r2SCAN + T-matrix and Boltzmann transport predicts that a Ca dopant on a Si site (Ca_{Si}) in 4H-SiC (4H polytype, quasicubic silicon site, -2 charge state, defect density 1 × 10²⁰ cm⁻³, without phonon-electron scattering, orientational average) (remark: this method missed its lab check on dopants that give free carriers; the defect's scattering is probably a little low) has a κ_lat at room temperature with the defect modeled as a pure force-constant perturbation of 196 W/m·K.